As3Se2 (R-3m) was studied in anisotropic Eliashberg theory in PBEsol, where its superconducting temperature by anisotropic Eliashberg theory equals 1.7 K.

Within anisotropic Eliashberg theory in PBEsol, Hf2Ir6B (hafnium iridium boride) (Fm-3m, No. 225) is found to have a superconducting temperature by anisotropic Eliashberg theory of 0.0 K.